Computed values

According to r2SCAN, a neutral Sn-on-Ir antisite in Sc3Ir2Sn (space group P4/mmm) (24-atom cell, from the pure elements) (remark: doubtful) has a formation energy E_f of 1.72 eV.

According to r2SCAN, a neutral platinum-on-gold antisite defect (site 2 of 3) in PtAu2Cu3 (space group C2/m) (36 atoms per supercell, pure elements as reference) has a formation energy E_f of -0.26 eV.

According to r2SCAN, a neutral vacancy on the oxygen sublattice (site 3 of 3) in HfZr3O8 (space group C222) (36 atoms per supercell, pure elements as reference) has a formation energy E_f of 6.75 eV.

According to MACE-MPA-0 (machine-learned potential), a neutral carbon interstitial in Nb5S2 (space group P-1) (S-rich case, periodic cell with 28 atoms) has a formation energy E_f of -0.61 eV.

At the SevenNet-0 (machine-learned potential) level, a neutral vacancy on the palladium sublattice (site 3 of 5) in MgPd14In (space group P4/mmm) (32 atoms per supercell, pure elements as reference) shows a formation energy E_f of 1.24 eV.

According to r2SCAN, a neutral zirconium-on-tin antisite defect in Zr6RuSn2 (space group P-62m) (27 atoms per supercell, pure elements as reference) has a formation energy E_f of 1.81 eV.

At the HSE06 level, a neutral vacancy on the oxygen sublattice in Pb3TeO4I2 (space group C2) (30 atoms per supercell, pure elements as reference) (remark: doubtful: it includes the strain energy of another functional's geometry) shows a formation energy E_f of 2.91 eV.

According to SevenNet-l3i5 (machine-learned potential), a neutral vacancy on the sulfur sublattice (next to 3 Cr and 1 Cu) in Cu2Cr3AsS8 (space group R-3m) (28 atoms per supercell, pure elements as reference) has a formation energy E_f of 2.09 eV.

According to r2SCAN+rVV10, a neutral vacancy on the zinc sublattice in Y2ZnMnO6 (space group C2/m) (40 atoms per supercell, pure elements as reference) has a formation energy E_f of 5.68 eV.

At the r2SCAN level, a neutral vacancy on the platinum sublattice (site 3 of 4) in V2Pt9Au (space group P4/mmm) (24 atoms per supercell, pure elements as reference) (remark: doubtful: it includes the strain energy of another functional's geometry) shows a formation energy E_f of 1.44 eV.

According to r2SCAN, a neutral N vacancy (site 1 of 3) in Zr4N3 (space group R3m) (28-atom cell, Zr-rich) has a formation energy E_f of 0.13 eV.

At the r2SCAN level, a neutral vacancy on the aluminum sublattice in Ba4Au3Al (space group Pmm2) (32 atoms per supercell, pure elements as reference) shows a formation energy E_f of 0.28 eV.

At the PBEsol level, a neutral Pt interstitial in Pt3Ag3Te8 (space group R-3m) (28-atom cell, from the pure elements) shows a formation energy E_f of -0.25 eV.

According to vdW-DF-cx, a neutral Te vacancy (site 1 of 4) in Pb4SnSeTe4 (space group I4mm) (30-atom cell, from the pure elements) (remark: doubtful: it includes the strain energy of another functional's geometry) has a formation energy E_f of 2.25 eV.

According to HSE06, a neutral arsenic-on-phosphorus antisite defect in La2Pd2PAsO2 (space group P4mm) (32 atoms per supercell, pure elements as reference) (remark: doubtful: it includes the strain energy of another functional's geometry) has a formation energy E_f of 0.05 eV.

At the PBEsol level, a neutral germanium-on-palladium antisite defect (site 2 of 4) in Zr2Pd9Ge (space group P4/mmm) (24 atoms per supercell, pure elements as reference) shows a formation energy E_f of 1.67 eV.